Simulation summary

When MgZn2S3 in Fdd2 is calculated with DFT (r2SCAN), the shear elastic modulus is 29 GPa and the Young's modulus of elasticity is 77 GPa.